{"compound": "TaWMoP3", "space_group": "R3", "method": "MS-PBEl", "near-Fermi-level density of states (DOS, window half-width ≈ 0.2 eV) [states/eV per atom]": 0.478}